Simulation summary

Calculations on hexagonal Y2Fe2CuNi6Pt (space group P-6m2) ((1+1) SL) with MACE-MPA-0 (machine-learned potential) yield an enthalpy of formation of -0.30 eV per atom.
With GGA-PBEsol, we obtain for chalcopyrite AgAlSe2 a direction-averaged hole mass m_h (harmonic mean) of 0.324 m0.
Calculations on a free-standing 2D crystal of InGaS2 (bilayer, 180° twist, S on top of In) with r²SCAN+D3(BJ) yield an adhesion energy between the two layers of 0.257 J m-2.
Calculations on a free-standing 2D crystal of SnSb2Te4 (bilayer, 0° twist, Te atop Sb) with rVV10 yield an ionisation energy of 4.92 eV.
Calculations on trigonal ZrTiS4 (space group P-3m1) with PBE+D3(BJ) yield an elastic constant C44 of 15.69 GPa and a polycrystalline Poisson's ratio ν (Hill average) of 0.197.
With DFT-LDA, we obtain for PtNiGe2 (space group Pmn21) an electronic density of states near the Fermi level (within about 0.4 eV) of 0.312 states/eV per atom.
With r²SCAN+rVV10, we obtain for a free-standing 2D crystal of Ge2SbBiSe5 (bilayer, 0° twist, Se atop Se) (remark: doubtful) an electron affinity χ of 4.62 eV.
With r²SCAN, we obtain for monoclinic Cd3ZnS2Se2 (space group Pm) (remark: doubtful: it includes the strain energy of another functional's geometry) an enthalpy of formation of -0.80 eV per atom.
Calculations on orthorhombic In6PNAs4 (space group Pmm2) ((1+1) SL) with PBE+D3 (remark: doubtful) yield a modulus of rigidity (Hill average) of 27.51 GPa, a modulus of elasticity (Hill average) of 71.40 GPa, a polycrystalline Poisson's ratio ν (Hill average) of 0.297, a Vickers hardness (empirical model) of 4.155 GPa, a longitudinal sound velocity v_l (polycrystalline) of 4.170 km/s and a v_t (polycrystal) of 2.239 km/s.
Calculations on hexagonal MoWRu4Co2 (space group P-6m2) ((1+1) SL) with MACE-MPA-0 (machine-learned potential) yield a volume per atom of 13.7 Å^3/atom.
With WC, we obtain for tetragonal Ti2AgLi (space group P4mm) (remark: doubtful: it includes the strain energy of another functional's geometry) an enthalpy of formation of -0.02 eV per atom.
Calculations on Bi2AlRuO6 (space group R3) (1 + 1 superlattice) with r²SCAN yield an enthalpy of formation of -1.68 eV per atom.
Calculations on ZnPbHg2S2Te2 (space group P3m1) (2 + 2 superlattice) with GGA-PBE yield an enthalpy of formation of -0.23 eV per atom.
With PET-OMat-S (machine-learned potential), we obtain for tetragonal HfScN2 (space group P4/nmm) ((4+4) SL) a volume per atom of 11.6 Å^3/atom.
With GGA-PBE, we obtain for monoclinic HfTiZr2N4 (space group P2/m) ((2+2) SL) a D_calc of 8.417 g/cm3, an average nearest-neighbor distance of 2.221 Å, an a of 5.527 Å, a unit-cell edge length b of 3.189 Å, a c-axis lattice parameter of 10.57 Å and a conventional unit cell angle β of 100.0 °.
With PBE+D3(BJ), we obtain for a free-standing 2D crystal of InGaO2 (bilayer, 180° twist, O on top of O) (remark: doubtful: the smearing may have much effect on the result) an electron affinity χ of 7.22 eV.